DFT results

| compound | space group | system | functional | result |
|---|---|---|---|---|
| Sc₃LuLa₄O₁₂ | P-1 | +1% uniaxial deformation along [001] | DFT (r2SCAN) | E(ε) − E(0) 0.658 meV per atom; uniaxial stress (tension positive) 1.833 GPa |
| GeSiO₄ | P2/c | - | HSE06@PBE | calculated E_gap 4.73 eV |